First-principles data

When one impact of a neutral 25 eV Kr atom on Si(100)-(2×1) with H-saturated dimers (1 H on each dimer Si) (polar angle 0°, aim 0.1 Å from highest Si, trajectory clearing H at 1.4 Å above the top by 0.58 Å and Si at the top by 0.10 Å, T_slab = 0 K, depth origin at the host's highest atom, positive downward) is calculated with r²SCAN molecular dynamics (remark: one trajectory, not a mean), the depth of the projectile (at 48.9 fs) is -1.16 Å, the depth of the projectile (at 66.6 fs) is -0.54 Å, the depth of the projectile (at 148 fs) is 1.27 Å, the depth of the projectile (at 268.8 fs) is 1.01 Å, the depth of the projectile (at 322.9 fs) is -0.21 Å and the depth of the projectile (at 395.4 fs) is -2.00 Å.